Calculated properties

Crystal; System; Functional; Remark; Result
a-SiO2 with a surface OH coverage of 4.1 per nm²; "H2O adsorbed on a full inhibitor layer of CF3COOH (bound by CF3COOH + OH* → C2O2F3* + H2O; 3.4 per nm²), at a gas pressure of 10 Pa, in a 1.45 nm² simulation cell"; transition-state theory on ωB97M-V//r²SCAN+rVV10; "r2SCAN+rVV10 missed its lab check on layers' densities and losses; one patch of a glass that a learned potential made; the slab has a lower form"; log10 of the equilibrium fractional coverage by the intact molecule, ignoring reactions (250 °C) -7.1
a-HfO2 with a surface OH coverage of 6.7 per nm²; "reaction O-H* + HfCp(OMe)3 → O-Hf(C5H5)(OMe)2* + MeOH (HfCp(OMe)3 = (cyclopentadienyl)trimethoxohafnium) at a full inhibitor layer of butanethiol (bound by BuSH + OH* → C4H9S* + H2O; 3.3 per nm²), 1.19 nm² of surface per supercell"; r²SCAN+rVV10; "not checked against measurements; a surface atom is drawn up, over an unknown barrier; one patch of a glass that a learned potential made"; "reaction energy (from the separated reactants to the adsorbed products) 0.06 eV; reaction energy (from the separated reactants to the separated products) 0.73 eV"
clean Mo(110); tricarbonyl(1,3-cyclohexadiene)ruthenium adsorbed, 1.12 nm² of surface per supercell; r²SCAN+rVV10; -; shortest distance from the molecule's Ru to the surface's Mo 2.74 Å
amorphous Si3N4 with 4.3 NH2 and 4.3 NH per nm², carrying the product of N-H* + MoO2(acac)2 → N-MoO2(acac)* + Hacac; reaction MoO2(acac)* + H2 → MoHO(OH)(acac)*, 2.33 nm² cell; optB88-vdW//r²SCAN+rVV10; "not checked against measurements; its edge-sharing tetrahedra may be unusually reactive; one patch of a glass that a learned potential made; the precursor's own reaction is doubtful; the reference surface relaxed to a lower form; the slab has a lower form"; "activation barrier (from the adsorbed state) 1.53 eV; transition-state energy (relative to the separated reactants) 1.45 eV; reaction energy (from the separated reactants to the adsorbed products) 0.54 eV"